* GdPb<sub>3</sub> (Pm-3m), 155Gd Mössbauer effect: r²SCAN δ(Gd) relative to the SmPd<sub>3</sub> source 0.62 mm/s
* CeGdH<sub>2</sub>Br<sub>4</sub> (P-6m2), 155Gd Mössbauer effect: r2SCAN+rVV10 δ(Gd) relative to the SmPd<sub>3</sub> source 0.63 mm/s, Gd Mössbauer quadrupole coupling constant e²qQ 4.33 mm/s, electric field gradient V<sub>zz</sub> at Gd 9.83 ×10²¹ V/m², electric field gradient asymmetry η at the gadolinium nucleus 0.06
* lithium gadolinium tungstate (P-1), 155Gd Mössbauer effect: r²SCAN δ(Gd) relative to the SmPd<sub>3</sub> source 0.59 mm/s, Gd Mössbauer quadrupole coupling constant e²qQ -2.90 mm/s, electric field gradient V<sub>zz</sub> at Gd -6.60 ×10²¹ V/m², electric field gradient asymmetry η at the gadolinium nucleus 0.73
* BaGd<sub>2</sub>Si<sub>3</sub>O<sub>10</sub> (P2<sub>1</sub>/m), 155Gd Mössbauer effect: r²SCAN δ(Gd) relative to the SmPd<sub>3</sub> source 0.50 mm/s, Gd Mössbauer quadrupole coupling constant e²qQ 5.26 mm/s, electric field gradient V<sub>zz</sub> at Gd 11.9 ×10²¹ V/m², electric field gradient asymmetry η at the gadolinium nucleus 0.59